Compound; Case; Method; Remark; Orders of magnitude by which uptake on W(110) is faster than on InGaZnO4 at 150 °C
bare tungsten(110) versus amorphous InGaZnO4, OH coverage 6.9 nm⁻²; "initial uptake of tetrakis(dimethylamido)hafnium after the inhibitor aniline (100 Pa; a layer with a one-molecule gap in each cell wherever it stays), precursor at 10 Pa"; transition-state theory on rev-vdW-DF2//r²SCAN+rVV10 (no better than guessing on published processes); "this method missed its lab check on sticking probabilities; first steps on ideal surfaces, not a film's selectivity; one patch of a glass that a learned potential made; the slab has a lower form; this approach missed its lab check on selectivity; uptake on InGaZnO4 may be too low; uptake on W(110) may be too high"; 13.5